Calculated properties

According to RPBE//r2SCAN+rVV10, the reaction SiH2Cl2(g) → SiHCl2* + H* (dissociative adsorption) at the two atoms of one dimer (bare Si and bare Si) on clean strained Si(001)-(2×1), ε∥ = +1.5% (A = 2.44 nm² per surface cell) (remark: not checked against measurements) has an adsorption energy before reaction (negative if bound) of 0.11 eV and a reaction energy (from the separated reactants to the product) of -1.69 eV.